DFT results

1. Sr3MgGeN4 (Pnna): r²SCAN a-axis lattice thermal conductivity at 300 K (r2SCAN, phonon BTE) 3.99 W m⁻¹ K⁻¹, r2SCAN lattice thermal conductivity κL in the b direction at 300 K from the phonon Boltzmann equation 4.06 W m⁻¹ K⁻¹, c-axis phonon thermal conductivity κph at T = 300 K (Boltzmann transport equation, r²SCAN meta-GGA) 3.16 W m⁻¹ K⁻¹, r2SCAN BTE mean free path Λ50 at 50% thermal conductivity accumulation at 300 K 41.2 nm, isotopically pure average lattice thermal conductivity at 300 K (r2SCAN, BTE) 3.82 W m⁻¹ K⁻¹, 4ph scattering rate Γ_4ph normalised by the total rate for heat-carrying modes at 300 K (BTE with r2SCAN force constants) 4.0 %
2. CaSc₂S₄ (Pnma): r²SCAN a-axis lattice thermal conductivity at 300 K (r2SCAN, phonon BTE) 2.05 W m⁻¹ K⁻¹, r2SCAN lattice thermal conductivity κL in the b direction at 300 K from the phonon Boltzmann equation 5.36 W m⁻¹ K⁻¹, c-axis phonon thermal conductivity κph at T = 300 K (Boltzmann transport equation, r²SCAN meta-GGA) 2.73 W m⁻¹ K⁻¹, r2SCAN BTE mean free path Λ50 at 50% thermal conductivity accumulation at 300 K 14.5 nm, isotopically pure average lattice thermal conductivity at 300 K (r2SCAN, BTE) 3.41 W m⁻¹ K⁻¹, 4ph scattering rate Γ_4ph normalised by the total rate for heat-carrying modes at 300 K (BTE with r2SCAN force constants) 13.6 %
3. Y2MoO6 (C2/c): r²SCAN a-axis lattice thermal conductivity at 300 K (r2SCAN, phonon BTE) 2.83 W m⁻¹ K⁻¹, r2SCAN lattice thermal conductivity κL in the b direction at 300 K from the phonon Boltzmann equation 2.54 W m⁻¹ K⁻¹, c-axis phonon thermal conductivity κph at T = 300 K (Boltzmann transport equation, r²SCAN meta-GGA) 3.50 W m⁻¹ K⁻¹, r2SCAN BTE mean free path Λ50 at 50% thermal conductivity accumulation at 300 K 18.9 nm, isotopically pure average lattice thermal conductivity at 300 K (r2SCAN, BTE) 3.02 W m⁻¹ K⁻¹, 4ph scattering rate Γ_4ph normalised by the total rate for heat-carrying modes at 300 K (BTE with r2SCAN force constants) 5.0 %
4. rocksaline MgMoN₂: r²SCAN a-axis lattice thermal conductivity at 300 K (r2SCAN, phonon BTE) 67.24 W m⁻¹ K⁻¹, r2SCAN lattice thermal conductivity κL in the b direction at 300 K from the phonon Boltzmann equation 67.24 W m⁻¹ K⁻¹, c-axis phonon thermal conductivity κph at T = 300 K (Boltzmann transport equation, r²SCAN meta-GGA) 30.48 W m⁻¹ K⁻¹, r2SCAN BTE mean free path Λ50 at 50% thermal conductivity accumulation at 300 K 84.3 nm, isotopically pure average lattice thermal conductivity at 300 K (r2SCAN, BTE) 67.13 W m⁻¹ K⁻¹, 4ph scattering rate Γ_4ph normalised by the total rate for heat-carrying modes at 300 K (BTE with r2SCAN force constants) 1.7 %
5. Ba₂Bi₂O₅ (P2₁/c): r²SCAN a-axis lattice thermal conductivity at 300 K (r2SCAN, phonon BTE) 1.37 W m⁻¹ K⁻¹, r2SCAN lattice thermal conductivity κL in the b direction at 300 K from the phonon Boltzmann equation 1.26 W m⁻¹ K⁻¹, c-axis phonon thermal conductivity κph at T = 300 K (Boltzmann transport equation, r²SCAN meta-GGA) 1.36 W m⁻¹ K⁻¹, r2SCAN BTE mean free path Λ50 at 50% thermal conductivity accumulation at 300 K 5.4 nm, isotopically pure average lattice thermal conductivity at 300 K (r2SCAN, BTE) 1.30 W m⁻¹ K⁻¹, 4ph scattering rate Γ_4ph normalised by the total rate for heat-carrying modes at 300 K (BTE with r2SCAN force constants) 13.9 %
6. LiMgBN₂ (I4̄m2): r²SCAN a-axis lattice thermal conductivity at 300 K (r2SCAN, phonon BTE) 36.85 W m⁻¹ K⁻¹, r2SCAN lattice thermal conductivity κL in the b direction at 300 K from the phonon Boltzmann equation 36.85 W m⁻¹ K⁻¹, c-axis phonon thermal conductivity κph at T = 300 K (Boltzmann transport equation, r²SCAN meta-GGA) 28.22 W m⁻¹ K⁻¹, r2SCAN BTE mean free path Λ50 at 50% thermal conductivity accumulation at 300 K 81.4 nm, isotopically pure average lattice thermal conductivity at 300 K (r2SCAN, BTE) 34.97 W m⁻¹ K⁻¹, 4ph scattering rate Γ_4ph normalised by the total rate for heat-carrying modes at 300 K (BTE with r2SCAN force constants) 12.0 %
7. ilmenite-type magnesium metagermanate (R3̄): r2SCAN+rVV10 a-axis lattice thermal conductivity at 300 K (r2SCAN, phonon BTE) 19.39 W m⁻¹ K⁻¹, r2SCAN lattice thermal conductivity κL in the b direction at 300 K from the phonon Boltzmann equation 19.39 W m⁻¹ K⁻¹, c-axis phonon thermal conductivity κph at T = 300 K (Boltzmann transport equation, r²SCAN meta-GGA) 15.64 W m⁻¹ K⁻¹, r2SCAN BTE mean free path Λ50 at 50% thermal conductivity accumulation at 300 K 71.9 nm, isotopically pure average lattice thermal conductivity at 300 K (r2SCAN, BTE) 18.66 W m⁻¹ K⁻¹, 4ph scattering rate Γ_4ph normalised by the total rate for heat-carrying modes at 300 K (BTE with r2SCAN force constants) 2.8 %
8. GaSiO₃ (P3̄1m): r²SCAN a-axis lattice thermal conductivity at 300 K (r2SCAN, phonon BTE) 49.65 W m⁻¹ K⁻¹, r2SCAN lattice thermal conductivity κL in the b direction at 300 K from the phonon Boltzmann equation 49.65 W m⁻¹ K⁻¹, c-axis phonon thermal conductivity κph at T = 300 K (Boltzmann transport equation, r²SCAN meta-GGA) 29.91 W m⁻¹ K⁻¹, r2SCAN BTE mean free path Λ50 at 50% thermal conductivity accumulation at 300 K 293.9 nm, isotopically pure average lattice thermal conductivity at 300 K (r2SCAN, BTE) 43.65 W m⁻¹ K⁻¹, 4ph scattering rate Γ_4ph normalised by the total rate for heat-carrying modes at 300 K (BTE with r2SCAN force constants) 2.0 %
9. HgGaSbTe (R3m): r²SCAN (remark: without scattering by electrons) a-axis lattice thermal conductivity at 300 K (r2SCAN, phonon BTE) 2.39 W m⁻¹ K⁻¹, r2SCAN lattice thermal conductivity κL in the b direction at 300 K from the phonon Boltzmann equation 2.39 W m⁻¹ K⁻¹, c-axis phonon thermal conductivity κph at T = 300 K (Boltzmann transport equation, r²SCAN meta-GGA) 1.44 W m⁻¹ K⁻¹, isotopically pure average lattice thermal conductivity at 300 K (r2SCAN, BTE) 2.09 W m⁻¹ K⁻¹, highest principal lattice thermal conductivity (LTC) at 300 K from an r2SCAN phonon BTE calculation 2.39 W m⁻¹ K⁻¹
10. scheelite-type ScVO4 (I41/a): r²SCAN a-axis lattice thermal conductivity at 300 K (r2SCAN, phonon BTE) 6.11 W m⁻¹ K⁻¹, r2SCAN lattice thermal conductivity κL in the b direction at 300 K from the phonon Boltzmann equation 6.11 W m⁻¹ K⁻¹, c-axis phonon thermal conductivity κph at T = 300 K (Boltzmann transport equation, r²SCAN meta-GGA) 4.17 W m⁻¹ K⁻¹, r2SCAN BTE mean free path Λ50 at 50% thermal conductivity accumulation at 300 K 7.6 nm, isotopically pure average lattice thermal conductivity at 300 K (r2SCAN, BTE) 5.47 W m⁻¹ K⁻¹, 4ph scattering rate Γ_4ph normalised by the total rate for heat-carrying modes at 300 K (BTE with r2SCAN force constants) 4.0 %
11. Zn₂TeSe (R3m): r2SCAN+rVV10 a-axis lattice thermal conductivity at 300 K (r2SCAN, phonon BTE) 12.27 W m⁻¹ K⁻¹, r2SCAN lattice thermal conductivity κL in the b direction at 300 K from the phonon Boltzmann equation 12.27 W m⁻¹ K⁻¹, c-axis phonon thermal conductivity κph at T = 300 K (Boltzmann transport equation, r²SCAN meta-GGA) 11.51 W m⁻¹ K⁻¹, r2SCAN BTE mean free path Λ50 at 50% thermal conductivity accumulation at 300 K 99.3 nm, isotopically pure average lattice thermal conductivity at 300 K (r2SCAN, BTE) 12.54 W m⁻¹ K⁻¹, 4ph scattering rate Γ_4ph normalised by the total rate for heat-carrying modes at 300 K (BTE with r2SCAN force constants) 18.0 %
12. chalcopyrite cadmium silicon arsenide: r2SCAN+rVV10 a-axis lattice thermal conductivity at 300 K (r2SCAN, phonon BTE) 7.74 W m⁻¹ K⁻¹, r2SCAN lattice thermal conductivity κL in the b direction at 300 K from the phonon Boltzmann equation 7.74 W m⁻¹ K⁻¹, c-axis phonon thermal conductivity κph at T = 300 K (Boltzmann transport equation, r²SCAN meta-GGA) 6.87 W m⁻¹ K⁻¹, r2SCAN BTE mean free path Λ50 at 50% thermal conductivity accumulation at 300 K 199.6 nm, isotopically pure average lattice thermal conductivity at 300 K (r2SCAN, BTE) 7.56 W m⁻¹ K⁻¹, 4ph scattering rate Γ_4ph normalised by the total rate for heat-carrying modes at 300 K (BTE with r2SCAN force constants) 15.0 %
13. BCTSe (BaCu₂SnSe₄) (Ama2): r2SCAN+rVV10 a-axis lattice thermal conductivity at 300 K (r2SCAN, phonon BTE) 1.34 W m⁻¹ K⁻¹, r2SCAN lattice thermal conductivity κL in the b direction at 300 K from the phonon Boltzmann equation 1.08 W m⁻¹ K⁻¹, c-axis phonon thermal conductivity κph at T = 300 K (Boltzmann transport equation, r²SCAN meta-GGA) 1.55 W m⁻¹ K⁻¹, r2SCAN BTE mean free path Λ50 at 50% thermal conductivity accumulation at 300 K 41.2 nm, isotopically pure average lattice thermal conductivity at 300 K (r2SCAN, BTE) 1.33 W m⁻¹ K⁻¹, 4ph scattering rate Γ_4ph normalised by the total rate for heat-carrying modes at 300 K (BTE with r2SCAN force constants) 7.6 %
14. BaGeTeO₆ (P312): r²SCAN a-axis lattice thermal conductivity at 300 K (r2SCAN, phonon BTE) 10.10 W m⁻¹ K⁻¹, r2SCAN lattice thermal conductivity κL in the b direction at 300 K from the phonon Boltzmann equation 10.10 W m⁻¹ K⁻¹, c-axis phonon thermal conductivity κph at T = 300 K (Boltzmann transport equation, r²SCAN meta-GGA) 4.61 W m⁻¹ K⁻¹, r2SCAN BTE mean free path Λ50 at 50% thermal conductivity accumulation at 300 K 27.9 nm, isotopically pure average lattice thermal conductivity at 300 K (r2SCAN, BTE) 8.42 W m⁻¹ K⁻¹, 4ph scattering rate Γ_4ph normalised by the total rate for heat-carrying modes at 300 K (BTE with r2SCAN force constants) 5.5 %
15. chalcopyrite ZnSiAs2 (I-42d): r²SCAN a-axis lattice thermal conductivity at 300 K (r2SCAN, phonon BTE) 22.65 W m⁻¹ K⁻¹, r2SCAN lattice thermal conductivity κL in the b direction at 300 K from the phonon Boltzmann equation 22.65 W m⁻¹ K⁻¹, c-axis phonon thermal conductivity κph at T = 300 K (Boltzmann transport equation, r²SCAN meta-GGA) 20.78 W m⁻¹ K⁻¹, r2SCAN BTE mean free path Λ50 at 50% thermal conductivity accumulation at 300 K 255.2 nm, isotopically pure average lattice thermal conductivity at 300 K (r2SCAN, BTE) 22.90 W m⁻¹ K⁻¹, 4ph scattering rate Γ_4ph normalised by the total rate for heat-carrying modes at 300 K (BTE with r2SCAN force constants) 9.6 % [experiment: thermal conductivity = 0.14 W/(cm K) (300 K)]
16. cobalt tantalate (CoTa₂O₆) (P4₂/mnm): r²SCAN (remark: without scattering by spins) a-axis lattice thermal conductivity at 300 K (r2SCAN, phonon BTE) 6.44 W m⁻¹ K⁻¹, r2SCAN lattice thermal conductivity κL in the b direction at 300 K from the phonon Boltzmann equation 6.44 W m⁻¹ K⁻¹, c-axis phonon thermal conductivity κph at T = 300 K (Boltzmann transport equation, r²SCAN meta-GGA) 5.30 W m⁻¹ K⁻¹, isotopically pure average lattice thermal conductivity at 300 K (r2SCAN, BTE) 6.07 W m⁻¹ K⁻¹, highest principal lattice thermal conductivity (LTC) at 300 K from an r2SCAN phonon BTE calculation 6.44 W m⁻¹ K⁻¹
17. Cd₄TeSe₃ (Pmm2): r2SCAN+rVV10 a-axis lattice thermal conductivity at 300 K (r2SCAN, phonon BTE) 3.89 W m⁻¹ K⁻¹, r2SCAN lattice thermal conductivity κL in the b direction at 300 K from the phonon Boltzmann equation 3.48 W m⁻¹ K⁻¹, c-axis phonon thermal conductivity κph at T = 300 K (Boltzmann transport equation, r²SCAN meta-GGA) 3.91 W m⁻¹ K⁻¹, r2SCAN BTE mean free path Λ50 at 50% thermal conductivity accumulation at 300 K 99.0 nm, isotopically pure average lattice thermal conductivity at 300 K (r2SCAN, BTE) 3.80 W m⁻¹ K⁻¹, 4ph scattering rate Γ_4ph normalised by the total rate for heat-carrying modes at 300 K (BTE with r2SCAN force constants) 31.0 %
18. Ca₃SiN₃ (R3̄): r²SCAN a-axis lattice thermal conductivity at 300 K (r2SCAN, phonon BTE) 8.11 W m⁻¹ K⁻¹, r2SCAN lattice thermal conductivity κL in the b direction at 300 K from the phonon Boltzmann equation 8.11 W m⁻¹ K⁻¹, c-axis phonon thermal conductivity κph at T = 300 K (Boltzmann transport equation, r²SCAN meta-GGA) 7.31 W m⁻¹ K⁻¹, r2SCAN BTE mean free path Λ50 at 50% thermal conductivity accumulation at 300 K 54.5 nm, isotopically pure average lattice thermal conductivity at 300 K (r2SCAN, BTE) 7.92 W m⁻¹ K⁻¹, 4ph scattering rate Γ_4ph normalised by the total rate for heat-carrying modes at 300 K (BTE with r2SCAN force constants) 3.4 %
19. Sr₆Y₂Al₄O₁₅ (C2): r²SCAN a-axis lattice thermal conductivity at 300 K (r2SCAN, phonon BTE) 1.22 W m⁻¹ K⁻¹, r2SCAN lattice thermal conductivity κL in the b direction at 300 K from the phonon Boltzmann equation 1.07 W m⁻¹ K⁻¹, c-axis phonon thermal conductivity κph at T = 300 K (Boltzmann transport equation, r²SCAN meta-GGA) 1.14 W m⁻¹ K⁻¹, r2SCAN BTE mean free path Λ50 at 50% thermal conductivity accumulation at 300 K 4.1 nm, isotopically pure average lattice thermal conductivity at 300 K (r2SCAN, BTE) 1.15 W m⁻¹ K⁻¹, 4ph scattering rate Γ_4ph normalised by the total rate for heat-carrying modes at 300 K (BTE with r2SCAN force constants) 20.7 %
20. SrCa₄O₅ (C2/m): r²SCAN a-axis lattice thermal conductivity at 300 K (r2SCAN, phonon BTE) 7.68 W m⁻¹ K⁻¹, r2SCAN lattice thermal conductivity κL in the b direction at 300 K from the phonon Boltzmann equation 9.58 W m⁻¹ K⁻¹, c-axis phonon thermal conductivity κph at T = 300 K (Boltzmann transport equation, r²SCAN meta-GGA) 6.81 W m⁻¹ K⁻¹, r2SCAN BTE mean free path Λ50 at 50% thermal conductivity accumulation at 300 K 32.2 nm, isotopically pure average lattice thermal conductivity at 300 K (r2SCAN, BTE) 7.76 W m⁻¹ K⁻¹, 4ph scattering rate Γ_4ph normalised by the total rate for heat-carrying modes at 300 K (BTE with r2SCAN force constants) 7.4 %
21. double perovskite Ba₂ScNbO₆: r²SCAN a-axis lattice thermal conductivity at 300 K (r2SCAN, phonon BTE) 6.96 W m⁻¹ K⁻¹, r2SCAN lattice thermal conductivity κL in the b direction at 300 K from the phonon Boltzmann equation 6.96 W m⁻¹ K⁻¹, c-axis phonon thermal conductivity κph at T = 300 K (Boltzmann transport equation, r²SCAN meta-GGA) 6.96 W m⁻¹ K⁻¹, r2SCAN BTE mean free path Λ50 at 50% thermal conductivity accumulation at 300 K 14.6 nm, isotopically pure average lattice thermal conductivity at 300 K (r2SCAN, BTE) 6.98 W m⁻¹ K⁻¹, 4ph scattering rate Γ_4ph normalised by the total rate for heat-carrying modes at 300 K (BTE with r2SCAN force constants) 8.0 %
22. half-Heusler LiGaSi: r²SCAN a-axis lattice thermal conductivity at 300 K (r2SCAN, phonon BTE) 12.06 W m⁻¹ K⁻¹, r2SCAN lattice thermal conductivity κL in the b direction at 300 K from the phonon Boltzmann equation 12.06 W m⁻¹ K⁻¹, c-axis phonon thermal conductivity κph at T = 300 K (Boltzmann transport equation, r²SCAN meta-GGA) 12.06 W m⁻¹ K⁻¹, r2SCAN BTE mean free path Λ50 at 50% thermal conductivity accumulation at 300 K 102.5 nm, isotopically pure average lattice thermal conductivity at 300 K (r2SCAN, BTE) 12.21 W m⁻¹ K⁻¹, 4ph scattering rate Γ_4ph normalised by the total rate for heat-carrying modes at 300 K (BTE with r2SCAN force constants) 5.6 %
23. zircon lutetium orthovanadate: r²SCAN a-axis lattice thermal conductivity at 300 K (r2SCAN, phonon BTE) 6.44 W m⁻¹ K⁻¹, r2SCAN lattice thermal conductivity κL in the b direction at 300 K from the phonon Boltzmann equation 6.44 W m⁻¹ K⁻¹, c-axis phonon thermal conductivity κph at T = 300 K (Boltzmann transport equation, r²SCAN meta-GGA) 7.77 W m⁻¹ K⁻¹, r2SCAN BTE mean free path Λ50 at 50% thermal conductivity accumulation at 300 K 27.3 nm, isotopically pure average lattice thermal conductivity at 300 K (r2SCAN, BTE) 6.89 W m⁻¹ K⁻¹, 4ph scattering rate Γ_4ph normalised by the total rate for heat-carrying modes at 300 K (BTE with r2SCAN force constants) 6.4 % [experiment: thermal conductivity = 7.96 W/(m K) (zircon type, along a), thermal conductivity = 8 W/(m K) (single crystal, along c, undoped, approximate literature average)]
24. Cd₂Ge₂As₃P (C2): r2SCAN+rVV10 a-axis lattice thermal conductivity at 300 K (r2SCAN, phonon BTE) 6.86 W m⁻¹ K⁻¹, r2SCAN lattice thermal conductivity κL in the b direction at 300 K from the phonon Boltzmann equation 7.31 W m⁻¹ K⁻¹, c-axis phonon thermal conductivity κph at T = 300 K (Boltzmann transport equation, r²SCAN meta-GGA) 7.29 W m⁻¹ K⁻¹, r2SCAN BTE mean free path Λ50 at 50% thermal conductivity accumulation at 300 K 219.8 nm, isotopically pure average lattice thermal conductivity at 300 K (r2SCAN, BTE) 7.26 W m⁻¹ K⁻¹, 4ph scattering rate Γ_4ph normalised by the total rate for heat-carrying modes at 300 K (BTE with r2SCAN force constants) 12.8 %